Compound; Space group; Case; Method; EA [eV]
Ag2BaSe3SnTe; P1; (-111) surface plane, Se termination above Se and AgSn, from the bulk band edges; r²SCAN+rVV10; 4.23
Bi2O12S3; C2/c; (20-1) surface plane, O termination above O and 2 O, from the bulk band edges; HSE06 hybrid DFT; 3.27